| Crystal | System | Method | Remark | Gas-phase electronic part of the Gibbs energy barrier at 25 °C [kJ/mol] | Continuum solvation part of the Gibbs energy barrier at 25 °C [kJ/mol] | Zero-point part of the Gibbs energy barrier at 25 °C [kJ/mol] | Thermal enthalpy part of the Gibbs energy barrier at 25 °C [kJ/mol] | Entropic (-TΔS) part of the Gibbs energy barrier at 25 °C [kJ/mol] |
|---|---|---|---|---|---|---|---|---|
| W-O bond breaking by HCl(aq) in WO3 modeled as a WO2(OH)-OWO2OH cluster | 3 further explicit waters, etchant at 1 mol/L, its parts already together, a path on which the metal first binds the new group | ωB97M-V/SMD//B3LYP-D4 | this method missed its lab check; the metal has fewer neighbors than in many solids, so may react far more easily than its film; the metal may hold too few waters; ωB97M-V's barriers on metals are below measured ones; forms with a further bridge, which can be much lower, were left out | -27.3 | 78.0 | -6.4 | -2.0 | 4.4 |
| oxidation in water of the germanium–hydrogen bond of Ge(GeH3)(OH)2-H, a cluster representing germanium, by H2O2 | 3 further explicit waters, etchant at 1 mol/L, multistep oxidation | ωB97M-V/SMD//B3LYP-D4 | this method missed its lab check; ωB97M-V's barriers for Ge and SiGe are far above those from measured etch rates | 22.4 | 68.7 | 0.9 | -1.8 | 55.8 |